Calculated properties

compound	symmetry	case	functional	remark	result
V_N defect in the vicinity of the interface between hBN and the WSe<sub>2</sub> monolayer	-	1.9 Å into the h-BN from interface 1, total charge +1, reaction: the N vacancy + H2 → 2 H on its cations	r2SCAN+rVV10	one path at one site in one model; an end point may not be fully relaxed; may include a change elsewhere in the stack; not checked against measurements	forward barrier 0.16 eV; reverse barrier 1.98 eV; reaction energy (final less initial state) -1.83 eV
Si(100) (2×1) reconstructed surface with every dimer atom capped by one H	-	reaction Hf(NEtMe)4 → Hf(NEtMe)3* + NEtMe* (opening one of the surface's Si-Si bonds; Hf(NEtMe)4 = tetrakis(ethylmethylamido)hafnium), 1.18 nm² surface unit cell, gas-phase pressure of 10 Pa	transition-state theory on rev-vdW-DF2//r2SCAN+rVV10	this method missed its lab check on sticking probabilities; crowded by its periodic images; the product can fall back, so it assumes a further step that takes 1 s; with estimated vibrations	log10 of the net rate per site in s⁻¹, ignoring competing reactions (150 °C) -14.7; log10 of the net rate per site in s⁻¹, ignoring competing reactions (250 °C) -15.0; log10 of the net rate per site in s⁻¹, ignoring competing reactions (350 °C) -15.1; log10 of the net rate per site in s⁻¹, ignoring competing reactions (450 °C) -15.3
monoclinic (P21/c) HfO2 with La on 6.25% of the cation sites and Nb on 6.25% of the cation sites	-	stress-free, one quasi-random Hf28La2Nb2O64 cell	r2SCAN meta-GGA	not checked against measurements	shortest edge of the pseudocubic cell 5.150 Å; middle edge of the pseudocubic cell 5.209 Å; longest edge of the pseudocubic cell 5.333 Å
aqueous cleavage of the In-O bond of In(OH)2(H2O)-OGa(OH)2(H2O) (a cluster model of an oxide of In, Ga, Zn or Sn, such as IGZO or ITO) by HF with H3O⁺	-	3 additional explicit water molecules, 1 M preassociated etchant, incoming ligand binds to the metal first	ωB97M-V/SMD//B3LYP-D4	this method missed its lab check; the change with temperature is unreliable; the metal has fewer neighbors than in many solids, so may react far more easily than its film; the metal may hold too few waters; ωB97M-V's barriers on metals are below measured ones; forms with a further bridge, which can be much lower, were left out	Gibbs energy barrier at 80 °C (largest rise from the reactants or any minimum reached first) 57.8 kJ/mol; log10 of the Eyring rate per bond in s⁻¹ (80 °C, 1 mol/L of preassociated etchant) 4.3
reaction HBr* → Br* + H* on Si-terminated C54-TiSi2(111) precovered with 18.4 Si per nm²	-	supercell area of 1.36 nm²	rev-vdW-DF2	this method missed its lab check on clean surfaces' barriers; the surface itself rearranges; the layer rearranges into a lower form than its reference; an adsorbed state may be short-lived; the layer is metastable; a lower path, on which other bonds change too, may exist	activation barrier from the adsorbed reactant 0.38 eV; reverse activation barrier from the separately adsorbed products 2.27 eV
oxygen vacancy near the a-Al<sub>2</sub>O<sub>3</sub>/a-InGaZn<sub>4</sub>O<sub>7</sub> interface	-	2.6 Å deep in the a-InGaZn<sub>4</sub>O<sub>7</sub> layer measured from interface 2, bonded to 3 In	HSE06 hybrid DFT	one site in one model; shallow levels aren't counted; a lower structure may be missing	stable charge with the Fermi level at the VBM of amorphous InGaZn4O7 2 e; stable charge with the Fermi level at the CBM of amorphous InGaZn4O7 0.00 e
CH<sub>2</sub>OH* → CHOH* + H* on Ir(211)	-	-	harmonic transition-state theory on rev-vdW-DF2	this method missed its lab check on barriers; no saddle, as the path falls straight to the products	log10 of the forward rate constant in s⁻¹ (200 °C) 11.7; log10 of the forward rate constant in s⁻¹ (300 °C) 11.9; log10 of the forward rate constant in s⁻¹ (400 °C) 12.0; log10 of the backward rate constant in s⁻¹ (300 °C, per site at unit coverages) 5.7
[SnCl<sub>2</sub>(H<sub>2</sub>O)<sub>4</sub>]²⁺ dissolved in water	-	octahedral, spin multiplicity 1	ωB97M-V/SMD//B3LYP-D4 with no outer waters	-	HOMO energy -11.581 eV; LUMO energy (may be a diffuse state) -1.112 eV; continuum solvation energy -1057.0 kJ/mol; dipole moment (about the center of mass) 18.93 D
3C-SiC (F-43m) at a substitutional Sb doping level of 4.5×10²⁰/cm³ (0.926% of Si sites)	-	periodically repeated neutral dopants, lattice constants fixed at the undoped r2SCAN values, no SOC	TASK on r2SCAN geometries	not checked against measurements	band velocity relative to the undoped band's (corrected for the array's band folding, at the Fermi surface) 1; spectral weight kept by the unfolded band (at the Fermi surface) 99 %; share of the band on Sb (at the Fermi surface) 3.2 %; share of the band on the replaced atom before doping (at the Fermi surface) 0.6 %
amorphous In-Ga-Zn-O (In:Ga:Zn = 1:1:4)	-	Zn atom (bonded to 4 O; 3.93 Å from the defect) at an O vacancy (charge 0; the missing O was bonded to 1 In, 1 Ga and 1 Zn; nearest metals Ga at 1.4 Å, Zn at 1.5 Å, In at 2.8 Å, Ga at 3.3 Å and Zn at 3.5 Å)	r2SCAN meta-GGA	such values missed their lab check; a learned potential made the glass	quadrupole coupling C_Q of ⁶⁷Zn 14.6 MHz; field-gradient asymmetry η 0.88
ruthenium aluminide	Pm-3m, cubic	freestanding 1.9 nm thick membrane with (110) surface orientation, made, 9 atomic layers thick, top surface covered by an ordered fluorine overlayer at 7.9 atoms nm⁻², T = 300 K, current ∥ [1-10]	r2SCAN meta-GGA	not checked against measurements; for the clean film: magnetic here, unlike the bulk, perhaps spuriously; for the clean film: functionals differ widely on its moments	ratio to the clean film's ballistic conductance (along the same crystal direction) 0.909
bare Rh(111)	-	N atom (in C6H18N3Sn; bonded to 2 C and Sn) of reacted Sn(NMe2)4 (split into C6H18N3Sn (on Rh) and C2H6N (on Rh)), coverage 1.01 per nm²	r2SCAN ΔSCF on r2SCAN+rVV10 geometries	its lab check passed, but had no case like this; other products may be lower; the hole is probably overscreened in this small cell; a charge-transfer final state, so the main line may lie higher	core-level N 1s binding energy (from the Fermi level, calibrated to one measured line) 397.98 eV
reactant complex of the gas-phase reaction MoO2Br2 + Si(NH2)(OSiH3)3 → MoO2(NHSi(OSiH3)3)Br + HBr	-	singlet; second reactant: a molecular model of an amino group on oxide; surface modeled: silicon oxynitride	ωB97X-D3(BJ)	-	entropy at 298 K and 1 bar relative to the separated reactants -241.6 J/(mol K); Mo-O distance (additional bond between the two reactants) 2.45 Å; Mo-O Mayer bond order (additional bond between the two reactants) 0.15; total Hirshfeld charge on the first reactant's atoms -0.14 e
tetragonal (P42/nmc) Hf0.5Zr0.5O2 with Sm on 6.25% of the cation sites and compensating vacancies on 1.56% of the O sites	-	stress-free, one quasi-random Hf15Zr15Sm2O63 cell	r2SCAN+rVV10	the tetragonal cell is distorted, and is tetragonal only on average	mean Bader charge of Sm 2.21 e; mean Bader charge of Hf 2.73 e; mean Bader charge of Zr 2.70 e; mean Bader charge of O -1.36 e
gas-phase EI fragmentation pathway TaH<sub>2</sub>Cl + e⁻ → TaHCl + H⁺ + 2e⁻	-	-	PBE0-D3(BJ)//ωB97X-D3(BJ)	not checked against measurements; a ground state's spin is unsure	thermochemical threshold energy at 0 K 16.76 eV
F2 adsorbed on β-Si3N4(0001) with 6.0 OH and 6.0 NH per nm²	-	coverage 0.67 per nm², reacted: split into HF (with H from the surface, unbound) and F (on N), 1 F-F bond opened	RPBE-D3//r2SCAN+rVV10	not checked against measurements; the surface is metastable, as it has a lower form; other products may be lower	reactive adsorption energy from the gas (negative if exothermic) -2.12 eV
3-atom Au cluster on bare W-terminated WC(0001)	-	best structure from the search, no reaction with the substrate	GGA-PBEsol	the same calculation in r2SCAN+rVV10 missed its lab check	binding energy per atom against isolated adatoms (positive if bound) 0.06 eV; energy to detach one atom as an isolated adatom 0.16 eV; energy per atom relative to the bulk metal -0.37 eV; binding energy per atom against free atoms (positive if bound) 4.11 eV
adsorbed gold cluster of 6 atoms on clean α-Al<sub>2</sub>O<sub>3</sub>(0001)	-	best structure from the search, no reaction with the substrate	HSE06+D3(BJ)//r2SCAN+rVV10	the same calculation in r2SCAN+rVV10 missed its lab check; the flat form isn't level	binding energy per atom against isolated adatoms (positive if bound) 1.54 eV; binding energy per atom against free atoms (positive if bound) 2.50 eV; energy to split into adsorbed clusters of 4 and 2 atoms 1.38 eV
[Cu(CH<sub>4</sub>N<sub>2</sub>O)(H<sub>2</sub>O)<sub>5</sub>]²⁺ dissolved in water	-	octahedral, doublet, ligand bound by 1 carbonyl O; ligand, in any protonation state: urea	ωB97M-V/SMD//B3LYP-D4 with 12 explicit outer waters	-	total intrinsic atomic orbital charge on the outer waters 0.54 e
amorphous WO3 with 4.1 OH per nm² (a model of tungsten's native oxide) versus methylated amorphous SiO2 (a model of SiOCH), with 2.8 Si-CH3 and 1.4 OH per nm²	-	initial uptake of bis(ethylcyclopentadienyl)ruthenium after the inhibitor trimethoxy(propyl)silane (100 Pa; a layer with a one-molecule gap in each cell wherever it stays), precursor pressure of 10 Pa	transition-state theory on r2SCAN+rVV10 (no better than guessing on published processes)	this method missed its lab check on sticking probabilities; first steps on ideal surfaces, not a film's selectivity; one patch of a glass that a learned potential made; the slab may have a lower form; this approach missed its lab check on selectivity; uptake on SiOCH may be too high; uptake on oxidised W is rough	log10 of the uptake rate on oxidised W over that on SiOCH (250 °C) 9.8; log10 of the uptake rate on oxidised W over that on SiOCH (350 °C) 8.2
amorphous hydrogenated silicon nitride (SiN:H) with 20 atomic percent hydrogen (simulation cell Si<sub>44</sub>N<sub>62</sub>H<sub>26</sub>)	-	one H2O molecule, most favorable site in one cell, center to nearest glass atom 2.05 Å before insertion, shortest contact after insertion 1.86 Å for H–N	r2SCAN on r2SCAN+rVV10 geometries	not checked against measurements; the glass is a bond-switching model; for the intact gas, which may also react with the glass	solution energy (from the free gas, negative if bound) -0.58 eV
amorphous SiO<sub>2</sub> with 1.4 × 10¹⁴ free OH groups/cm²	-	etch step (*O)3Si(OH) + HCl(g) → (*O)2SiCl(OH) + *OH (HCl breaking the Si-O back bond), at the Si atom initially coordinated to four O atoms at 1.62, 1.64, 1.64 and 1.66 Å, breaking the 1.66 Å bond, 1.45 nm² supercell	RPBE//r2SCAN+rVV10	r2SCAN+rVV10 missed its lab check on barriers; one patch of a glass that a learned potential made; one site of one small amorphous model; other bonds change too; the surface is metastable, as it has a lower form	activation barrier (from the adsorbed state) 1.04 eV; transition-state energy (relative to the separated reactants) 1.17 eV; reverse barrier 2.14 eV; overall barrier (largest rise from any state to a later one) 1.17 eV
shorted capacitor of wurtzite Al0.67Sc0.33N (0001) on Ti-ended TiN(111) and under Ru(0001)	-	8 cation planes thick, ordered alloy with zigzag chains of the rarer cation, rock-salt TiN and hcp Ru strained to fit the film, abrupt single-domain model, polarized away from the top interface	RPBE on r2SCAN+rVV10 geometries	the same calculation in HSE06 missed its lab check; the bottom electrode is strained by up to 5.6%	electron barrier (interface that the polarization points away from) 1.43 eV; electron barrier (interface that the polarization points toward) 1.54 eV; hole barrier (interface that the polarization points away from) 1.56 eV; hole barrier (interface that the polarization points toward) 1.44 eV
gas-phase reaction SiCl3(NC4H8) → SiCl3 + NC4H8	-	NC4H8: pyrrolidino	a collision-limit estimate on PBE0-D3(BJ)	not checked against measurements	log10 of an upper bound on the high-pressure rate constant in s⁻¹ (200 °C) -22.5; log10 of an upper bound on the high-pressure rate constant in s⁻¹ (300 °C) -15.2; log10 of an upper bound on the high-pressure rate constant in s⁻¹ (400 °C) -10.0